Computed values

DFT (PBE) run on RuPtO4 [Cmmm], neutral Pt vacancy, 24-atom cell, from the pure elements (remark: doubtful: it includes the strain energy of another functional's geometry) finished: formation energy = 1.66 eV
PBE0@PBE run on LiPS3 [C2/m], (110) surface, 11.3 Å film finished: ionization energy = 7.53 eV
DFT (PBEsol) run on GaSbP6 [R3m], Zn substituting for Ga, under +2% of biaxial strain in the (0001) plane (on the ordered crystal's own axes), 1 in 4 finished: density of states within about 0.4 eV of the Fermi level = 0.187 states/eV per atom
DFT (PBEsol) run on PdNiSi2 [P2_1/m] finished: lattice constant a = 5.351 Å, lattice constant b = 3.389 Å, lattice constant c = 5.837 Å, density = 6.942 g/cm³, mean distance to the nearest neighbour = 2.327 Å, β of the conventional cell = 90.44 °
PW91 run on ordered Sr0.5Ba0.5F2 [P4/mmm], V_F× center, 24 atoms/cell (remark: doubtful) finished: net spin moment of the cell = 0.000 μB, largest spin moment on one atom = 0.000 μB
DFT (r2SCAN) run on InGaAlSb2As [Pm] finished: mean distance from As to its 4 nearest neighbours = 2.566 Å, mean distance from Sb to its 4 nearest neighbours = 2.706 Å
DFT (PBEsol) run on AlVC2 [P6_3mc], (10-10) facet, 5.7 Å thick film finished: mean distance to the nearest neighbour = 1.949 Å, distance between the film's outermost nuclei = 4.732 Å, shortest distance between two atoms = 1.891 Å
DFT (PBEsol) run on Cu2Zn [I4/mmm] finished: lattice constant a = 2.633 Å, lattice constant c = 10.45 Å, density = 8.830 g/cm³, mean distance to the nearest neighbour = 2.536 Å, shortest distance between two atoms = 2.524 Å
DFT (r2SCAN) run on NiAsP [Pca2_1], (010) facet, 11.1 Å thick film (remark: doubtful) finished: density of states within about 0.2 eV of the Fermi level = 0.102 states/eV per atom
DFT (LDA) run on In4AlP3As2 [Cm], neutral In-on-As antisite (site 2 of 2), 30-atom cell, from the pure elements (remark: doubtful: it includes the strain energy of another functional's geometry) finished: formation energy = 2.07 eV
HSE06@PBE run on SbAsO4, Cl substituting for O (site 3 of 3) in a sheet, 1 in 16 (remark: doubtful) finished: electron affinity = 4.52 eV
DFT (PBE) run on AgInTe2 [R3m], (11-20) surface, 9.3 Å film finished: theoretical band gap = 0.56 eV; vs measured: bulk AgInTe2 (I-42d): band gap = 1.0 eV (approximate)
PBE+D3(BJ) run on InAl4P3As2 [Cm], (010) facet, 6.0 Å thick film finished: electron affinity = 4.93 eV
DFT (PBE) run on TaNb2CN2 [Immm], (010) facet, 8.8 Å thick film finished: density of states within about 0.2 eV of the Fermi level = 0.463 states/eV per atom
DFT (PBEsol) run on ZrTiSi2 [P21/m] finished: bulk modulus = 152 GPa
DFT (LDA) run on MgHgZn2S4 [P3m1], Sb_S center (next to 3 Hg and 1 Zn), site fraction 1/16 (remark: doubtful: the moment doesn't fit the electron count, so bands are partly filled on this k-mesh) finished: net spin moment of the cell = 0.556 μB, largest spin moment on one atom = 0.084 μB